Simulation summary

Compound & Space group & Functional & V/N [Å³/atom] \\
\hline
Ag$_2$S$_4$SnTi & Pmn2$_1$ & PBEsol & 23.0 \\
KCaBiI6 & P312 & PET-OMAD-S (machine-learned potential) & 44.9 \\